DFT results

| formula | system | method | remark | oxygen-17 quadrupolar coupling C_Q [MHz] |
|---|---|---|---|---|
| amorphous InGaZnO<sub>4</sub> cooled from the melt at 270 K/ps | O atom (bonded to 3 In and 1 Ga; 3.40 Å from the defect) at an O vacancy holding one H (charge +1; as H on metal; the missing O was bonded to 1 In, 1 Ga and 2 Zn; nearest metals Zn at 1.6 Å, In at 2.2 Å, Zn at 2.6 Å, Ga at 3.1 Å and In at 3.4 Å) | LAK on r2SCAN geometries | such values missed their lab check; a learned potential made the glass; includes a lasting rearrangement of the glass | 2.49 |